[r²SCAN+SOC] In2Ga13Al9N15P9 in P31m, No. 157, two solute atoms near each other: near-Fermi-level density of states (DOS, window half-width ≈ 0.4 eV) = 0.067 states/eV per atom
[rVV10] AgNCO in P21/m, No. 11, free-standing 2D crystal, 2 monolayers: ionization potential (IP) = 7.43 eV
[vdW-DF-cx] BaMgAg in P4/nmm: near-Fermi-level density of states (DOS, window half-width ≈ 0.2 eV) = 0.898 states/eV per atom
[DFT (r2SCAN)] ScTaN2 in P63/mmc, (11-20) surface, 6.1 Å film: E_surf = 2.93 J/m2
[hybrid DFT (HSE06)] AuInBi in P3m1, No. 156, neutral Au_i defect, vs. pure elements, 36 atoms/cell (remark: doubtful: it includes the strain energy of another functional's geometry): E_form = 0.73 eV
[DFT (r2SCAN)] ordered SrPtAl1.5Ga0.5Si in C2, No. 5: avg. distance from Al to its 8 NNs = 2.797 angstrom, avg. distance from Ga to its 8 NNs = 2.804 angstrom
[hybrid DFT (HSE06)] PtAg in P4/nmm, (110) surface, 7.9 Å film (remark: doubtful: it includes the strain energy of another functional's geometry): E_surf = 1.36 J/m2
[HISS] Co3Al2Si in P4/mmm, No. 123: calculated energy band gap = 0.00 eV